With r²SCAN+rVV10 on rev-vdW-DF2 geometries, we obtain for an ordered monolayer of the silanetriol C12H28O3Si (O-H* + R-Si(OH)3 → O-Si(OH)2R* + H2O, R = dodecyl) on α-cristobalite SiO2(101) slab with a single-silanol surface coverage of 4.9 per nm² (Γ = 2.45 molecules nm⁻², 1/cell) (remark: this kind of calculation missed its lab check; such changes were mostly too negative; the silanes aren't cross-linked) a Φ_coated − Φ_uncoated (step in E_vac at zero band bending) of 0.24 eV.
With rev-vdW-DF2, we obtain for an ordered monolayer of the amine C8H19N (R-NH2 → RNH2*, R = octyl) on bare Mo(110) (4.09 molecules per nm², 2 per cell) (remark: this kind of calculation missed its lab check; such changes were mostly too negative) a ΔWF upon coating of -2.44 eV.